| Crystal | System | Method | Remark | Zn 1s binding energy shift in the initial-state approximation, relative to the Zn mean in the pristine film [eV] | Initial-state Zn 1s core-level shift (CLS) from the same atom's binding energy in the pristine structure [eV] |
|---|---|---|---|---|---|
| amorphous InGaZnO4 | Zn atom (bonded to 4 O; 2.71 Å from the defect) at interstitial H (charge -1; as a hydroxyl; nearest metals Ga at 2.3 Å, Ga at 2.4 Å, Ga at 2.7 Å, Zn at 2.7 Å and Zn at 2.7 Å) | DFT (r2SCAN) | not checked against measurements; a learned potential made the glass; the structure isn't a minimum in HSE06; it may ionize in a larger cell; metals trap two of the electrons, and in HSE06 such forms are almost never as stable as charge +1; includes a lasting rearrangement of the glass; without the cell's charged background, about 0.2 eV higher per unit of positive charge; with the core hole its sign may differ | -0.21 | -0.26 |